DFT results

Within r2SCAN, Bi2NSc4 (space group I4/mmm) is found to have a nitrogen 2p occupation number per atom of 4.2 and an E_F-referenced center of mass of the occupied N 2p partial DOS of -4.79 eV.

Cr2CsGaO8 (space group P-3m1) was studied in r2SCAN, where its chromium 3d occupation number per atom equals 3.9, its chromium 3d band centre (filled states only, valence band top at zero) equals -3.72 eV, its oxygen 2p occupation number per atom equals 4.7 and its oxygen 2p band centre (filled states only, valence band top at zero) equals -2.22 eV.

Nb3O6Sn (space group P63/mcm) was studied in r2SCAN, where its tin 5s occupation number per atom equals 1.9, its E_F-referenced center of mass of the occupied Sn 5s partial DOS equals -5.18 eV, its tin 5p occupation number per atom equals 0.8, its E_F-referenced center of mass of the occupied Sn 5p partial DOS equals -5.15 eV, its niobium 4d occupation number per atom equals 3.2 and its E_F-referenced center of mass of the occupied Nb 4d partial DOS equals -3.31 eV.

Sc4Mg5Zr4 (space group I4/m) was studied in r2SCAN, where its scandium 3d occupation number per atom equals 1.9, its E_F-referenced center of mass of the occupied Sc 3d partial DOS equals -1.01 eV, its zirconium 4d occupation number per atom equals 3.3 and its E_F-referenced center of mass of the occupied Zr 4d partial DOS equals -1.30 eV.

Within r2SCAN+rVV10, ZnF2·2H2O (space group C2/m) is found to have a zinc 3d occupation number per atom of 10, a zinc 3d band centre (filled states only, valence band top at zero) of -2.90 eV, an oxygen 2p occupation number per atom of 5.1, an oxygen 2p band centre (filled states only, valence band top at zero) of -3.37 eV, a hydrogen 1s occupation number per atom of 0.3 and a hydrogen 1s band centre (filled states only, valence band top at zero) of -6.54 eV.

Within r2SCAN, CaMgO2 (space group Pnma) is found to have an oxygen 2p occupation number per atom of 5.5 and an oxygen 2p band centre (filled states only, valence band top at zero) of -1.95 eV.

Within r2SCAN+rVV10, PoS (space group P1) is found to have a polonium 6p occupation number per atom of 3.7, a polonium 6p band centre (filled states only, valence band top at zero) of -2.86 eV, a sulfur 3p occupation number per atom of 4.4 and a sulfur 3p band centre (filled states only, valence band top at zero) of -3.42 eV.

Ruddlesden-Popper Ca4Mn3O10 was studied in r2SCAN+U, where its manganese 3d occupation number per atom equals 4.8, its manganese 3d band centre (filled states only, valence band top at zero) equals -3.84 eV, its oxygen 2p occupation number per atom equals 5.1 and its oxygen 2p band centre (filled states only, valence band top at zero) equals -2.14 eV.

NaPaS6Y2 (space group R3) was studied in r2SCAN+rVV10, where its yttrium 4d occupation number per atom equals 1.7, its protactinium 6d occupation number per atom equals 2.7, its protactinium 5f occupation number per atom equals 1.7, its protactinium 5f band centre (filled states only, valence band top at zero) equals -0.74 eV, its sulfur 3p occupation number per atom equals 4.6 and its sulfur 3p band centre (filled states only, valence band top at zero) equals -1.29 eV.

Within r2SCAN+rVV10, Br8Hg2RbRu (space group P-1) is found to have a bromine 4p occupation number per atom of 5.4 and a bromine 4p band centre (filled states only, valence band top at zero) of -2.65 eV.

Sc3Pd4In2 (space group P-3m1) was studied in r2SCAN, where its indium 5p occupation number per atom equals 2.6 and its E_F-referenced center of mass of the occupied In 5p partial DOS equals -2.73 eV.

Within r2SCAN, Cr2Rh9Zn (space group P4/mmm) is found to have a chromium 3d occupation number per atom of 4.9, an E_F-referenced center of mass of the occupied Cr 3d partial DOS of -2.38 eV, a rhodium 4d occupation number per atom of 8.2, an E_F-referenced center of mass of the occupied Rh 4d partial DOS of -2.92 eV, a zinc 3d occupation number per atom of 10 and an E_F-referenced center of mass of the occupied Zn 3d partial DOS of -7.10 eV.

C6H3Cl2OTl (space group C2) was studied in r2SCAN+rVV10, where its carbon 2p occupation number per atom equals 2.7, its carbon 2p band centre (filled states only, valence band top at zero) equals -5.23 eV, its oxygen 2p occupation number per atom equals 4.7, its oxygen 2p band centre (filled states only, valence band top at zero) equals -3.59 eV, its chlorine 3p occupation number per atom equals 5.0 and its chlorine 3p band centre (filled states only, valence band top at zero) equals -3.73 eV.

Within r2SCAN, Ga2RuSc2 (space group C2/m) is found to have a gallium 4p occupation number per atom of 2.4 and an E_F-referenced center of mass of the occupied Ga 4p partial DOS of -2.56 eV.

Within r2SCAN, GaS4Sc5 (space group I4/m) is found to have a sulfur 3p occupation number per atom of 4.8 and an E_F-referenced center of mass of the occupied S 3p partial DOS of -5.33 eV.

Within r2SCAN, trippkeite (As2CuO4) is found to have a copper 3d occupation number per atom of 9.2, a copper 3d band centre (filled states only, valence band top at zero) of -2.07 eV, an arsenic 4s occupation number per atom of 1.4, an arsenic 4s band centre (filled states only, valence band top at zero) of -7.58 eV, an arsenic 4p occupation number per atom of 1.7 and an arsenic 4p band centre (filled states only, valence band top at zero) of -4.32 eV.

Within r2SCAN, Ca2OSnSr (space group P4/mmm) is found to have a tin 5s occupation number per atom of 1.7, an E_F-referenced center of mass of the occupied Sn 5s partial DOS of -7.15 eV, a tin 5p occupation number per atom of 4.5, an E_F-referenced center of mass of the occupied Sn 5p partial DOS of -1.70 eV, an oxygen 2p occupation number per atom of 5.4 and an E_F-referenced center of mass of the occupied O 2p partial DOS of -4.88 eV.

Au2PtSr2 (space group C2/m) was studied in r2SCAN, where its platinum 5d occupation number per atom equals 9.5, its E_F-referenced center of mass of the occupied Pt 5d partial DOS equals -2.49 eV, its gold 5d occupation number per atom equals 9.8 and its E_F-referenced center of mass of the occupied Au 5d partial DOS equals -4.54 eV.

Y2Pd4InSn (space group P-3m1) was studied in r2SCAN, where its indium 5p occupation number per atom equals 2.2, its E_F-referenced center of mass of the occupied In 5p partial DOS equals -2.75 eV, its tin 5s occupation number per atom equals 1.4, its E_F-referenced center of mass of the occupied Sn 5s partial DOS equals -7.90 eV, its tin 5p occupation number per atom equals 2.9 and its E_F-referenced center of mass of the occupied Sn 5p partial DOS equals -3.00 eV.

BaHfSe3 (space group Cmcm) was studied in r2SCAN+rVV10, where its barium 5p occupation number per atom equals 6.0, its barium 5p band centre (filled states only, valence band top at zero) equals -12.87 eV, its hafnium 5d occupation number per atom equals 2.8, its selenium 4p occupation number per atom equals 4.9 and its selenium 4p band centre (filled states only, valence band top at zero) equals -2.26 eV.

Within r2SCAN, CrGeRu2 (space group Fm-3m) is found to have a ruthenium 4d occupation number per atom of 7.4, a ruthenium 4d band centre (filled states only, valence band top at zero) of -3.25 eV, a chromium 3d occupation number per atom of 4.9, a chromium 3d band centre (filled states only, valence band top at zero) of -2.64 eV, a germanium 4s occupation number per atom of 1.3 and a germanium 4s band centre (filled states only, valence band top at zero) of -10.19 eV.

Within r2SCAN+rVV10, I6PuSr (space group C2/c) is found to have a plutonium 6d occupation number per atom of 2.4, a plutonium 5f occupation number per atom of 5.1, a plutonium 5f band centre (filled states only, valence band top at zero) of -1.26 eV, an iodine 5p occupation number per atom of 5.3 and an iodine 5p band centre (filled states only, valence band top at zero) of -1.22 eV.

Within r2SCAN+rVV10, Ac2CeK3Se6 (space group C2/m) is found to have an actinium 5f occupation number per atom of 0.4, an actinium 5f band centre (filled states only, valence band top at zero) of -2.25 eV, a selenium 4p occupation number per atom of 4.8 and a selenium 4p band centre (filled states only, valence band top at zero) of -2.47 eV.

Cu4Sn4Tm3 (space group C2/m) was studied in r2SCAN, where its thulium 5d occupation number per atom equals 2.2, its E_F-referenced center of mass of the occupied Tm 5d partial DOS equals -2.56 eV, its copper 3d occupation number per atom equals 9.7, its E_F-referenced center of mass of the occupied Cu 3d partial DOS equals -3.30 eV, its tin 5s occupation number per atom equals 1.4 and its E_F-referenced center of mass of the occupied Sn 5s partial DOS equals -8.02 eV.

Ni8Pd6Cu (space group P-1) was studied in r2SCAN, where its nickel 3d occupation number per atom equals 8.8, its E_F-referenced center of mass of the occupied Ni 3d partial DOS equals -2.04 eV, its palladium 4d occupation number per atom equals 9.3, its E_F-referenced center of mass of the occupied Pd 4d partial DOS equals -3.24 eV, its copper 3d occupation number per atom equals 9.8 and its E_F-referenced center of mass of the occupied Cu 3d partial DOS equals -2.50 eV.

C17H14N4S (space group P21) was studied in r2SCAN+rVV10, where its sulfur 3p occupation number per atom equals 4.4 and its sulfur 3p band centre (filled states only, valence band top at zero) equals -1.28 eV.

Ba8Cu2Ni (space group C2/m) was studied in r2SCAN+rVV10, where its barium 5p occupation number per atom equals 6.0, its E_F-referenced center of mass of the occupied Ba 5p partial DOS equals -14.46 eV, its nickel 3d occupation number per atom equals 9.2, its E_F-referenced center of mass of the occupied Ni 3d partial DOS equals -1.65 eV, its copper 3d occupation number per atom equals 9.9 and its E_F-referenced center of mass of the occupied Cu 3d partial DOS equals -2.92 eV.

Within r2SCAN+rVV10, AlBa2BiS5 (space group Pnma) is found to have a barium 5p occupation number per atom of 6.0, a barium 5p band centre (filled states only, valence band top at zero) of -11.66 eV, a bismuth 6s occupation number per atom of 1.9, a bismuth 6s band centre (filled states only, valence band top at zero) of -9.57 eV, a bismuth 6p occupation number per atom of 2.2 and an aluminum 3p occupation number per atom of 1.8.

Within r2SCAN, MgFe5 (space group F-43m) is found to have an iron 3d occupation number per atom of 6.8 and an E_F-referenced center of mass of the occupied Fe 3d partial DOS of -2.38 eV.

Within r2SCAN, CePS (space group Pnma) is found to have a cerium 5d occupation number per atom of 1.9, a cerium 4f occupation number per atom of 1.2, an E_F-referenced center of mass of the occupied Ce 4f partial DOS of -0.54 eV, a phosphorus 3p occupation number per atom of 3.4, a sulfur 3p occupation number per atom of 4.6 and an E_F-referenced center of mass of the occupied S 3p partial DOS of -3.45 eV.

CrRh (space group Cmmm) was studied in r2SCAN, where its chromium 3d occupation number per atom equals 4.9, its E_F-referenced center of mass of the occupied Cr 3d partial DOS equals -2.11 eV, its rhodium 4d occupation number per atom equals 8.3 and its E_F-referenced center of mass of the occupied Rh 4d partial DOS equals -2.96 eV.

F2Gd2MgNa2O12Si4 (space group P21/c) was studied in r2SCAN, where its gadolinium 5d occupation number per atom equals 1.1, its gadolinium 5d band centre (filled states only, valence band top at zero) equals -2.87 eV, its gadolinium 4f occupation number per atom equals 7.1, its gadolinium 4f band centre (filled states only, valence band top at zero) equals -1.91 eV, its silicon 3p occupation number per atom equals 0.9 and its silicon 3p band centre (filled states only, valence band top at zero) equals -4.11 eV.